Simulation summary

Within revTPSS, VWGe2Si2 [P4mm] is found to have a theoretical Eg of 0.00 eV.
the hafnium molybdenum carbide Hf3MoC4 [Cmmm, no. 65] was studied in MACE-MPA-0 (machine-learned potential), where its lowest q = 0 optical phonon frequency ν_opt (minus sign if imaginary) equals 80.21 1/cm.
C2GeHf4S [P-6m2, no. 187] was studied in LDA, where its average volume per atom equals 14.7 Å^3/atom.
AgF6S [Fm-3m, no. 225] was studied in PET-MAD-S 1.6 (machine-learned potential), where its average volume per atom equals 16.9 Å^3/atom.